Computed values

According to r²SCAN+rVV10, triclinic CoSO3·5H2O [P1] has a calculated band gap of 1.84 eV.
According to r2SCAN, rhombohedral Y2Mg4C3Se [R-3m] has a net moment of 0.00 μB/atom.
According to r²SCAN+rVV10, monoclinic NaCdInBi2(1 1 -1) [P2/m] has a surface energy of 0.36 J/m2.
At the r²SCAN+U level, monoclinic CoGaNbO6 [P2/c] shows a volume of 10.6 Å³/atom.